First-principles data

| Crystal | Space group | Case | Functional | Result |
|---|---|---|---|---|
| TaNbAsP | Imm2 | (001) biaxial strain, ε = -3% | DFT-PBE | a 3.274 Å; b 3.330 Å; c lattice constant 11.95 Å; crystallographic density Dx 9.680 g/cm3; mean NN distance 2.534 Å; shortest As–neighbor distance in the first coordination shell 2.573 Å |
| SnO | - | 2D form | DFT-r2SCAN | a 3.765 Å; mean NN distance 2.219 Å; geometric thickness (center to center of the outermost atoms) 2.351 Å |
| ZnSnCSe | I212121 | -0.75% uniaxial strain along [010] | DFT-PBE | a 5.259 Å; b 5.286 Å; c lattice constant 11.43 Å; crystallographic density Dx 5.751 g/cm3; mean NN distance 2.233 Å; shortest C–neighbor distance in the first coordination shell 2.057 Å |
| Fe5Ni | Cmmm | - | DFT-PBE | a 4.043 Å; b 8.646 Å; c lattice constant 4.047 Å; crystallographic density Dx 7.934 g/cm3; mean NN distance 2.480 Å; shortest Ni–neighbor distance in the first coordination shell 2.483 Å |